Compound & Symmetry & Functional & Result \\
\hline
Li$_4$MoO$_5$ & No. 2 & r2SCAN & ⟨q$_{Bader}$⟩(Li) 0.90 e; ⟨q$_{Bader}$⟩(Mo) 2.83 e; ⟨q$_{Bader}$⟩(O) -1.29 e \\
CoFeTi$_2$ & No. 123 & r2SCAN & ⟨q$_{Bader}$⟩(Ti) 1.28 e; ⟨q$_{Bader}$⟩(Fe) -1.24 e; ⟨q$_{Bader}$⟩(Co) -1.32 e \\
Ag$_3$S$_4$V & No. 215 & r²SCAN+rVV10 & ⟨q$_{Bader}$⟩(Ag) 0.44 e; ⟨q$_{Bader}$⟩(V) 1.55 e; ⟨q$_{Bader}$⟩(S) -0.71 e \\
LaIr6Sn4 & P-6m2 & r2SCAN & ⟨q$_{Bader}$⟩(La) 1.64 e; ⟨q$_{Bader}$⟩(Ir) -0.78 e; ⟨q$_{Bader}$⟩(Sn) 0.76 e \\